First-principles data

1. Br adsorbed on clean Cu(100), coverage 11.8 nm⁻², reaction HBr(g) → Br(surface) + 1/2 H2(g), 1.01 nm² cell: RPBE//r²SCAN+rVV10 (remark: r2SCAN+rVV10 missed its lab check; a rebuilt layer, which a real surface needn't reach) coverage-averaged reaction energy, 0 → this coverage -0.48 eV
2. H-terminated Si(100)-(2×1), one H per dimer atom, after substituting Br for 0.8 H per nm², reaction H(surface) + 1/2 Br2(g) → Br(surface) + 1/2 H2(g), 1.18 nm² cell: r²SCAN+rVV10 (remark: this method missed its lab check on metals) coverage-averaged reaction energy, 0 → this coverage -1.44 eV
3. O adsorbed on clean Pt(111), coverage 22.5 nm⁻², reaction O(g) → O(surface), 0.80 nm² cell: rev-vdW-DF2//r²SCAN+rVV10 (remark: r2SCAN+rVV10 missed its lab check; a rebuilt layer, which a real surface needn't reach; r2SCAN+rVV10's magnetism here may be an artefact) coverage-averaged reaction energy, 0 → this coverage -3.89 eV
4. Cl adsorbed on clean Al(100), coverage 9.4 nm⁻², reaction 1/2 Cl2(g) → Cl(surface), 1.27 nm² cell: r²SCAN+rVV10 (remark: this method missed its lab check; a rebuilt layer, which a real surface needn't reach) coverage-averaged reaction energy, 0 → this coverage -2.40 eV, average reaction energy from 6.3 per nm² to this coverage -2.41 eV
5. (0001) surface of GaN, three quarters of its topmost gallium atoms capped by OH and the remainder by H$_2$O, after exchanging 2.9 OH per square nanometer for bromine, reaction OH(surface) + HBr(g) → Br(surface) + H2O(g), 1.05 nm² cell: HSE06//r²SCAN+rVV10 (remark: not checked against measurements; a rebuilt layer, which a real surface needn't reach; the polar slab has an unscreened field; the starting surface has a lower form) coverage-averaged reaction energy, 0 → this coverage -0.69 eV, average reaction energy from 1.0 per nm² to this coverage -0.69 eV
6. (10-10) surface of wurtzite ZnO with 0.7 HBr per nm² adsorbed on the bare surface, reaction HBr(g) → HBr(surface, split or whole), 1.34 nm² cell: rev-vdW-DF2//r²SCAN+rVV10 (remark: not checked against measurements) coverage-averaged reaction energy, 0 → this coverage -2.18 eV
7. clean TiN(100) surface after uptake of 16.8 F atoms/nm², reaction HF(g) → F(surface) + 1/2 H2(g), 0.71 nm² cell: rev-vdW-DF2//r²SCAN+rVV10 (remark: not checked against measurements; a rebuilt layer, which a real surface needn't reach; the slab may be too thin) coverage-averaged reaction energy, 0 → this coverage -0.97 eV
8. Br adsorbed on clean Mo(110), coverage 10.7 nm⁻², reaction Br(g) → Br(surface), 0.84 nm² cell: rev-vdW-DF2//r²SCAN+rVV10 (remark: r2SCAN+rVV10 missed its lab check) coverage-averaged reaction energy, 0 → this coverage -3.25 eV